Computed values

| crystal | symmetry | method | relative energy ΔE of the lowest-energy competitor found (crystal = 0, energies and relaxed geometries from the same ML force field) [meV/atom] |
|---|---|---|---|
| RuY2Ge | Fm-3m, #225 | the learned potential PET-MAD | -114 |